Compound	Symmetry	Case	Method	Remark	Result
half-Heusler NbIrGe	#216	neutral Li interstitial (Liᵢ), 24-atom cell	HSE06	doubtful	net μ_spin per cell 0.250 μB; highest spin moment of any atom 0.034 μB
monoclinic SnGe₄Si	#8	(010)-oriented surface, 8.2 Å film, hydrogen-capped	GAM	-	calculated energy gap 1.21 eV